When Gd3SbO3 [C2/m] is calculated with PBEsol (remark: not the ground state), the minimum first-shell distance around Gd is 2.208 angstrom and the longest Gd–neighbour distance in the first coordination sphere is 2.431 angstrom.